First-principles data

According to DFT (r2SCAN), NdMo2SbO9 in C2/c has an elastic constant (C44) of 31.5 GPa, an elastic constant (C55) of 23.7 GPa, an elastic constant (C66) of 24.7 GPa, an elastic constant (C15) of -4.7 GPa, an elastic constant (C25) of -0.1 GPa and an elastic constant (C35) of -2.9 GPa.

According to DFT (r2SCAN), Sc2Mg3Pt4 in C2/m has an elastic constant (C46) of -14.7 GPa.